Computed values

Calculations on a (110)-oriented slab of Ca5Zn4Ge (≈10-Å-thick layer with the outermost Ca substituted by Mg, indices in the ordered crystal's lattice basis) with PBEsol yield a calculated band gap of 0.00 eV.
Calculations on RbKN6 (I422) with HSEsol yield a calculated band gap of 5.51 eV.
With HISS, we obtain for a (100)-oriented BaBiS2F surface (P4/nmm) (film thickness 10.3 Å) a calculated band gap of 0.35 eV.
Calculations on the (10-10) surface of Hf6PdGa2 (P-62m) (20.2 Å film) with PBEsol yield a calculated band gap of 0.00 eV.
With HSE06, we obtain for a (110)-oriented slab of MgAg2Cu (thickness ≈ 11 Å, Au substituted for the outermost Ag) a calculated band gap of 0.00 eV.
Calculations on a (010)-oriented CsSnF3 surface (Pnma) (film thickness 9.0 Å) with HSE06 yield a calculated band gap of 4.94 eV.
With HSE06, we obtain for a (010) film of NbW (about 11 Å thick ({100} on the underlying cubic axes), with Ta for the outermost W) a calculated band gap of 0.00 eV.
With HSEsol, we obtain for the (010) surface of CdGe2O5 (P-1) (9.9 Å film) a calculated band gap of 3.25 eV.
Calculations on La4Ti2Zn2BiAs3O4 (Fmm2) with HSE06 yield a calculated band gap of 0.00 eV.
Calculations on the (100) surface of RbLi2F3 (I4/mmm) (3.8 Å film) with HSE06 yield a calculated band gap of 7.47 eV.
With HSE03, we obtain for a (10-11)-oriented Sc4HfN4 surface (R-3m) (film thickness 5.5 Å) a calculated band gap of 0.00 eV.
With vdW-DF3-opt1, we obtain for a (101)-oriented Zr4NbGa3 surface (I4/mcm) (film thickness 11.7 Å) a calculated band gap of 0.00 eV.
With MS0, we obtain for Co3Ni3In2 (Fmmm) a calculated band gap of 0.00 eV.
With LDA, we obtain for a (101)-oriented MgSc4Ag5 surface (P4/mmm) (film thickness 9.8 Å) a calculated band gap of 0.00 eV.
Calculations on PbCd3Se4 (I-42m) with DD-r²SCANH yield a calculated band gap of 2.08 eV.
With HSE06, we obtain for the (100) surface of HfTiNiSi2 (I-4m2) (9.5 Å film) a calculated band gap of 0.00 eV.